Calculated properties

Within DFT (r2SCAN), SnGaCa$_{2}$N (P2$_{1}$/m) is found to have a density of 4.20 g cm⁻³, an energy above the convex hull of competing phases of 33 meV/atom, an E$_{coh}$ per atom of 3.79 eV/atom and a density of states at the Fermi level of 0.09 per eV per atom. Within DFT-PBEsol, GaOsCr$_{4}$C$_{2}$ (P$\bar{6}$m2) is found to have a density of 9.64 g cm⁻³, an energy above the convex hull of competing phases of 30 meV/atom and a density of states at the Fermi level of 0.64 per eV per atom. ilmenite-type MnCoO$_{3}$ was studied in r2SCAN+U, where its density equals 5.55 g cm⁻³ and its energy above the convex hull of competing phases equals -7 meV/atom. Pd$_{15}$TiB$_{8}$ (Cm) was studied in DFT (r2SCAN), where its density equals 9.36 g cm⁻³, its energy above the convex hull of competing phases equals 109 meV/atom, its E$_{coh}$ per atom equals 5.09 eV/atom and its density of states at the Fermi level equals 0.28 per eV per atom. Fe$_{3}$Mo$_{3}$C (Fd$\bar{3}$m) was studied in DFT (r2SCAN), where its density equals 8.87 g cm⁻³, its energy above the convex hull of competing phases equals 59 meV/atom, its E$_{coh}$ per atom equals 5.50 eV/atom and its density of states at the Fermi level equals 0.79 per eV per atom. AgSi$_{15}$C$_{16}$ (Cm) was studied in DFT (r2SCAN), where its density equals 3.52 g cm⁻³, its energy above the convex hull of competing phases equals 197 meV/atom and its E$_{coh}$ per atom equals 6.17 eV/atom. Within DFT (r2SCAN), epsilon-SnAg$_{3}$ is found to have a density of 9.75 g cm⁻³, an energy above the convex hull of competing phases of 18 meV/atom and a density of states at the Fermi level of 0.26 per eV per atom. When it is measured, the density is 9.93 g/cm³ (Cu3Ti type (oP8)). Within DFT (r2SCAN), V3GeC (Cmcm) is found to have a density of 6.63 g cm⁻³, an energy above the convex hull of competing phases of -3 meV/atom, an E$_{coh}$ per atom of 5.64 eV/atom and a density of states at the Fermi level of 0.55 per eV per atom.